Q: What does PW6B95-D3(BJ)//ωB97X-D3(BJ) give for the gas-phase reaction Hf(CH3O)(MeCp)2(CH3) + HOSiH2OSiH2OH → Hf(OSiH2OSiH2OH)(CH3O)(MeCp)(CH3) + MeCpH (second reactant: a molecular model of a pair of neighbouring silanols; surface modeled: silica; MeCpH: 1-methylcyclopentadiene) (remark: not checked against measurements; the new group bends back onto the metal, which a surface may not allow)?
A: The molar reaction enthalpy Δ_rH at T = 298 K is -34.3 kJ/mol.

Q: What does RPBE ΔSCF on r2SCAN+rVV10 geometries give for a Cl atom (bonded to 3 Ir of the surface) of reacted MoOCl4 (split into Cl3MoO (on Ir) and Cl (on Ir)) on clean (111) surface of iridium (at a coverage of 0.98/nm²) (remark: its lab check passed, but had no case like this; other products may be lower)?
A: The chlorine 2p3/2 electron binding energy below the Fermi level after calibration against a single experimental peak is 198.81 eV.